Simulation summary

## Nb2Ti3N5 in P-6m2
PBEsol+DMFT results
theoretical bandgap energy: 0.0 eV

## GaMo2C MAX phase, under uniaxial strain of +1.5% in the [11-20] direction, other dimensions fixed
r2SCAN results
theoretical bandgap energy: 0.0 eV
experiment: unstrained GaMo2C (MAX phase, P63/mmc): band gap 0 eV (a metal, no gap)

## orthorhombic Pd3Au in Cmmm, pressurized to 4.5 GPa
HSE06 results
theoretical bandgap energy: 0.0 eV

## tetragonal CoTa in P4/mmm, at the lattice parameters of TaPd
PBEsol results
theoretical bandgap energy: 0.0 eV

## rhombohedral Fe8VHf3 in R3m
PBEsol results
remark: doubtful
theoretical bandgap energy: 0.0 eV

## rhombohedral LuLiS2 in R-3m, (0001) biaxial strain, ε = -1.5%
TM results
theoretical bandgap energy: 1.8 eV

## rhombohedral Al2Ga2Lu3N7 in R3m
r2SCAN results
theoretical bandgap energy: 0.9 eV

## β-CuCNS in R3m, uniaxial [11-20] strain of +1.6%
HSE06 results
theoretical bandgap energy: 3.5 eV
experiment: CuCNS (β, R3m): optical gap 3.6 eV (p-type, absorption edge at 345 nm, diffuse reflectance)

## Y2Ni3ZnGe4 in P-4m2
HSE06 results
theoretical bandgap energy: 0.0 eV

## trigonal RhCaO6Br in P312
BLYP results
theoretical bandgap energy: 0.2 eV

## 211 MAX phase AlTa2C, pressurized to 15 GPa
HSE06 results
theoretical bandgap energy: 0.0 eV
experiment: AlTa2C (211 MAX phase, P63/mmc) at ambient pressure: band gap 0 eV (a metal, no gap)

## hexagonal tungsten digermanide in P6222
LDA (VWN) results
theoretical bandgap energy: 0.0 eV

## monoclinic Pt3NiCaS5O3 in Cm
HSE06 results
remark: not the ground state
theoretical bandgap energy: 1.4 eV

## Ba2C3 in Pnnm
LDA results
theoretical bandgap energy: 0.7 eV

## MgAg2SnTe3Se in Ama2
HSE06 results
theoretical bandgap energy: 0.7 eV

## Mg8TiSi3O16 in Pm
HSE06 results
theoretical bandgap energy: 6.5 eV

## monoclinic FePSe4 in C2/m
BEEF-vdW results
theoretical bandgap energy: 0.0 eV

## monoclinic C5H3Cl2HgI2Bi in C2/c
MN12-SX results
theoretical bandgap energy: 2.4 eV

## rhombohedral ZrCaPI in R3m, at the lattice parameters of SrZrPI
PBEsol results
theoretical bandgap energy: 0.0 eV

## hexagonal Ru2Ta in P6422
TPSS results
theoretical bandgap energy: 0.0 eV

## trigonal GaAgP2Se6 in P-31c, (0001) biaxial strain, ε = +0.5%
r²SCANh results
theoretical bandgap energy: 1.5 eV
experiment: unstrained GaAgP2Se6 (α, orthorhombic, Pbca): band gap 2.6 eV

## tetragonal Hf4CB in I41md
HSE06 results
theoretical bandgap energy: 0.0 eV

## Hf2In2C in R-3m, +1.5% biaxial strain in the (0001) plane
HSE12s results
theoretical bandgap energy: 0.0 eV

## tetragonal Ti2LaBaO6 in P4/mmm, pressurized to 15 GPa
SCAN results
theoretical bandgap energy: 0.0 eV